## K2Cu3Ge5O14 (P-1)
r2SCAN+U results
remark: without scattering by spins
κ<sub>L</sub> along a at room temperature (BTE, r2SCAN+U): 1.92 W/(m·K)
b-axis κ<sub>L</sub> at room temperature from the phonon BTE with r2SCAN+U: 2.08 W/(m·K)
c-axis lattice thermal conductivity at room temperature from the Boltzmann transport equation with r2SCAN+U: 2.14 W/(m·K)
maximum directional κ<sub>L</sub> at room temperature from the r2SCAN+U phonon Boltzmann transport equation: 3.16 W/(m·K)
r2SCAN+U BTE mean phonon thermal conductivity at room temperature neglecting phonon-isotope scattering: 2.30 W/(m·K)

## CaY2O4 (Cmce)
HSE06 results
computed energy gap: 4.47 eV

## Mg<sub>3</sub>HgO<sub>4</sub> (Pm-3m, no. 221), (100) facet
r2SCAN+rVV10 results
surface formation energy: 0.59 J m⁻²

## LaMo<sub>5</sub>O<sub>8</sub> (P2<sub>1</sub>/c, no. 14)
PBEsol results
E<sub>form</sub>: -2.14 eV atom⁻¹

## chalcopyrite ZnGeP<sub>2</sub> (I-42d, no. 122)
DD-RSH-CAM with spin-orbit coupling results
computed energy gap: 1.89 eV
measured: band gap = 2.2 eV (chalcopyrite, 0 K, direct)

## T2-MgAl<sub>2</sub>C<sub>2</sub> (P-3m1, no. 164), temperature: 300
Boltzmann equation in the hybrid HSE06 results
average lattice thermal conductivity at room temperature from the Boltzmann transport equation (HSE06): 20.13 W/(m·K)
HSE06 Boltzmann-transport lattice thermal conductivity κ<sub>l</sub> along the poorest-conducting direction at room temperature: 15.04 W/(m·K)
max-to-min anisotropy ratio of the phonon thermal conductivity at room temperature from HSE06 BTE calculations: 1.51
average phonon broadening relative to mode frequency at room temperature from the BTE with the HSE06 hybrid functional: 1.42 %
relative coherence contribution to the lattice thermal conductivity at room temperature (BTE, HSE06): 1.98 %

## Li4Ni3Ti3Sb2O16 (C2)
r2SCAN+U results
magnetic moment: 0.00 μ_B/atom

## Hf<sub>2</sub>CSe MAX phase
r2SCAN+rVV10, from the Fermi surface results
average plasma frequency: 3.25 eV

## Hf<sub>2</sub>Si (I4/mcm, no. 140), (211) facet
r2SCAN results
E<sub>vac</sub> − E<sub>F</sub>: 4.16 eV

## GdAsO<sub>4</sub> (I4<sub>1</sub>/amd, no. 141), (100) facet
r2SCAN results
valence band maximum below the vacuum level: 7.71 eV

## CoSn<sub>2</sub> (I4/mcm, no. 140)
r2SCAN, from the optical spectrum results
ħω_p (Drude): 3.73 eV

## NbVW<sub>2</sub> (Immm, no. 71)
r2SCAN results
magnetic moment: 0.00 μ_B/atom

## NaMnCl<sub>4</sub> (C2/c, no. 15), (71-5) facet
r2SCAN+rVV10 results
remark: perhaps lowered by a distortion
surface formation energy: 0.21 J m⁻²

## NaCl-type BaPo
r2SCAN+rVV10 results
largest longitudinal-mode acousto-optic figure of merit: 34.05 10⁻¹⁵ s³/kg
maximum Brillouin figure of merit n⁷p²/(ρv): 647.3 10⁻⁹ m² s/kg
max. stress optical coefficient (SOC): 22.3 per TPa

## Heusler Ru2MnGa (Fm-3m)
r2SCAN results
magnetic moment: 0.00 μ_B/atom

## Ti<sub>3</sub>P (P4<sub>2</sub>/n, no. 86), (110) facet
r2SCAN results
E<sub>vac</sub> − E<sub>F</sub>: 3.24 eV